DFT results

A sheet of W2MoSe6 was studied in DFT-LDA, where its E_vac − E_CBM equals 3.84 eV.

LuIn3O6 in Cm was studied in DFT (PBE), where its formation enthalpy equals -2.03 eV/atom.

Cd2Hg3ZnTe6 in P3m1 (P3m1 ordering, 10% unlike pairs) was studied in DFT (PBEsol), where its E − E(P3m1 order, 20% unlike pairs) equals 0.445 meV per atom.

YZr2Ni3Al3 in Ima2 was studied in DFT (PBE), where its calculated density equals 5.814 g/cm³, its average nearest-neighbor distance equals 2.587 Å, its length of lattice vector a equals 7.124 Å, its b-axis length equals 12.12 Å and its unit-cell edge length c equals 6.988 Å.